Calculated properties

MoSi<sub>2</sub> (molybdenum disilicide) [I4/mmm, #139], unsupported 2.94-nm-thick nanosheet with (110) faces, made, slab of 13 atomic layers, ordered N adlayer (5.6 atoms/nm²) on the top surface, 300 K, transport along [1-1-1] / PBEsol on rescaled r2SCAN geometries (remark: not checked against measurements) / ballistic conductance per unit width for a Fermi level shift of -0.2 eV 6.01 G₀/nm / ballistic conductance per unit width for a Fermi level shift of -0.1 eV 6.01 G₀/nm / ballistic conductance per unit width for a Fermi level shift of +0.1 eV 8.28 G₀/nm / ballistic conductance per unit width for a Fermi level shift of +0.2 eV 8.61 G₀/nm